Calculated properties

MoSTe/WSTe vdW heterojunction / HSE06 with r2SCAN's spin-orbit shift / theoretical energy gap of the bottom layer: 1.649 eV / theoretical energy gap of the top layer: 1.490 eV
AlN(0001)A/hexagonal MoS2(0001) / r2SCAN+rVV10 / ideal work of separation (W_sep): 0.79 J/m² / shortest interatomic distance across the interface: 2.53 angstrom / interface dipole potential step ΔV: 0.00 eV
film of cubic GeTe(100) on Ga2Te5(121) / r2SCAN+rVV10 with HSE06 band edges / valence band lineup (film measured from the substrate): 0.71 eV / conduction band lineup (film measured from the substrate): -0.51 eV
IrO2(100)/hexagonal MoTe2(0001) stack / r2SCAN+rVV10 with HSE06 band edges (remark: this method failed a lab check: a barrier's change between two metals on one substrate) / electron injection barrier: 0.56 eV / hole injection barrier: 0.65 eV
InGaP (37.5% In)–In0.0625Al0.375Ga0.5625As heterointerface on a (001) GaAs substrate / HSE06+SOC / conduction band lineup (second layer measured from the first layer): 0.045 eV / valence band lineup (first layer measured from the second layer): -0.257 eV / theoretical energy gap of the first layer: 1.951 eV / theoretical energy gap of the second layer: 1.739 eV
Si0.59375Ge0.40625/Ge on Ge(110) / HSE06+SOC / conduction band lineup (second layer measured from the first layer): 0.205 eV / valence band lineup (first layer measured from the second layer): -0.359 eV / theoretical energy gap of the first layer: 0.870 eV / theoretical energy gap of the second layer: 0.716 eV
4H-SiC channel with an a-BO1.09N0.27 dielectric / r2SCAN with hybrid band edges (remark: a learned potential made the glass; this method failed a lab check: barrier for electrons) / conduction band offset (insulator minus the semiconductor): 2.965 eV
Fe4N(111)/hexagonal MoS2(0001) / r2SCAN+rVV10 (remark: this method failed a lab check: work of separation) / ideal work of separation (W_sep): 1.35 J/m²